Y₄GaGe₂ (I4̄2d) by DFT-r2SCAN => density 5.43 g/cm³, energy above competing phases 70 meV/atom, cohesive energy 4.71 eV/atom, states at Fermi level 0.77 per eV per atom
LaRh₂Ga (Cmcm) by DFT-PBE => density 8.95 g/cm³, energy above competing phases 133 meV/atom, cohesive energy 5.22 eV/atom, states at Fermi level 0.66 per eV per atom
Sc₂ON (I4₁/amd) by DFT-PBEsol => density 4.56 g/cm³, states at Fermi level 0.26 per eV per atom
VFeIrBe (F-43m) by DFT-r2SCAN => density 11.26 g/cm³, cohesive energy 5.47 eV/atom, states at Fermi level 0.064 per eV per atom
La₂O₃ (lanthanum sesquioxide) (Cmc2₁) by DFT-r2SCAN => density 6.51 g/cm³, energy above competing phases 26 meV/atom, cohesive energy 6.93 eV/atom; vs measured: La2O3 (P-3m1): density = 6.51 g/cm³ (approximate), cohesive energy = 7.04 eV per atom
Li₂SnS₂ (P3̄m1) by DFT-r2SCAN => density 3.33 g/cm³, energy above competing phases 84 meV/atom, cohesive energy 3.48 eV/atom
Li5BCH2 (P-6m2) by DFT-r2SCAN => density 1.10 g/cm³, energy above competing phases 31 meV/atom, cohesive energy 3.26 eV/atom, states at Fermi level 0.12 per eV per atom
KLiHgS₂ (P3m1) by r2SCAN+rVV10 => density 4.48 g/cm³, energy above competing phases 12 meV/atom, cohesive energy 2.90 eV/atom
Li3Tl5Sb (P63/mcm) by DFT-r2SCAN => density 8.46 g/cm³, energy above competing phases 181 meV/atom, cohesive energy 2.12 eV/atom, states at Fermi level 0.29 per eV per atom
Cs₂AgGeBr₄Cl₂ (I4/mmm) by r2SCAN+rVV10 => density 4.64 g/cm³, energy above competing phases 8 meV/atom, cohesive energy 3.05 eV/atom, states at Fermi level 0.13 per eV per atom
ZnSnS₂ (Pnma) by DFT-r2SCAN => density 4.50 g/cm³, energy above competing phases 46 meV/atom, cohesive energy 3.35 eV/atom
Cs2MoO4 (Fd-3m) by DFT-r2SCAN => density 4.49 g/cm³, cohesive energy 4.82 eV/atom; vs measured: Cs2MoO4 (orthorhombic, Pnma): density = 4.38 g/cm³ (298 K)
TaNbTe₂I₂ (Cm) by r2SCAN+rVV10 => density 7.47 g/cm³, energy above competing phases 26 meV/atom, cohesive energy 4.37 eV/atom
C15 YRh₂ by DFT-r2SCAN => density 9.28 g/cm³, energy above competing phases -84 meV/atom, cohesive energy 5.77 eV/atom, states at Fermi level 0.48 per eV per atom
Na₂ZnSnSe₄ (I4̄) by r2SCAN+rVV10 => density 4.13 g/cm³, cohesive energy 3.17 eV/atom
Li₆B₃Sb (C2/m) by DFT-r2SCAN => density 2.33 g/cm³, energy above competing phases 56 meV/atom, cohesive energy 3.44 eV/atom, states at Fermi level 0.10 per eV per atom
Al₂ReN₄ (Fd3̄m) by DFT-r2SCAN => density 7.01 g/cm³, cohesive energy 5.56 eV/atom, states at Fermi level 0.166 per eV per atom
LiPdH (P2₁3) by DFT-r2SCAN => density 6.33 g/cm³, cohesive energy 3.07 eV/atom
LiMg₂In₂ (Cmcm) by DFT-PBEsol => density 4.44 g/cm³, states at Fermi level 0.36 per eV per atom
α-dimagnesium diphosphate by DFT-r2SCAN => density 3.09 g/cm³, energy above competing phases -24 meV/atom, cohesive energy 5.51 eV/atom; vs measured: density = 3.058 g/cm³ (monoclinic)
Cs2AgSbI6 (Fm-3m) by r2SCAN+rVV10 => density 4.95 g/cm³, energy above competing phases 14 meV/atom, cohesive energy 2.57 eV/atom
Ca₃Mg₄Si₄ (Immm) by DFT-r2SCAN => density 2.27 g/cm³, energy above competing phases 16 meV/atom, cohesive energy 3.31 eV/atom, states at Fermi level 0.11 per eV per atom
KNa(IO3)2 (P21) by DFT-r2SCAN => density 4.10 g/cm³, energy above competing phases 19 meV/atom, cohesive energy 3.10 eV/atom
CaGa (Cmcm) by DFT-r2SCAN => density 3.54 g/cm³, energy above competing phases -4 meV/atom, cohesive energy 3.00 eV/atom, states at Fermi level 0.44 per eV per atom